{"compound": "GaNb₃N", "space_group": "Cmcm", "method": "HSEsol", "volume [Å³/atom]": 14.1}
{"compound": "C2H6Cl5TaS", "space_group": "Cmc21", "method": "rVV10", "volume [Å³/atom]": 16.8}
{"compound": "Ti₃V₂Si₄", "space_group": "P2₁/c", "system": "(001) biaxial strain, ε = -0.75%", "method": "GGA-PBEsol", "volume [Å³/atom]": 13.9}
{"compound": "BiTaMg", "space_group": "P4/nmm", "method": "r²SCAN", "volume [Å³/atom]": 22.4}
{"compound": "Rh₅Pd₃W", "space_group": "Imm2", "method": "GGA-PBEsol", "volume [Å³/atom]": 14.0}
{"compound": "Zn₂Cd₂MgO₅", "space_group": "I4̄m2", "system": "(001) biaxial strain, ε = +1.6%", "method": "MACE-MPA-0 (machine-learned potential)", "volume [Å³/atom]": 14.2}
{"compound": "GaIn₄N₄As", "space_group": "I4̄m2", "method": "SCAN", "volume [Å³/atom]": 16.7}
{"compound": "Ti5Mo6Cu", "space_group": "Immm", "method": "EAM (force field)", "volume [Å³/atom]": 16.0}
{"compound": "Ni₇CoB₄", "space_group": "Cmm2", "method": "GGA-PBEsol", "volume [Å³/atom]": 8.5}
{"compound": "Rh₃MnHf₄", "space_group": "P4/mmm", "system": "ε_[110] = +2.4%, uniaxial", "method": "HSE", "volume [Å³/atom]": 17.0}
{"compound": "PdTi₂ZrSi₄", "space_group": "Pm", "method": "r²SCAN", "volume [Å³/atom]": 15.6}
{"compound": "AgZrGe", "space_group": "I4/mmm", "method": "r²SCAN", "volume [Å³/atom]": 18.5}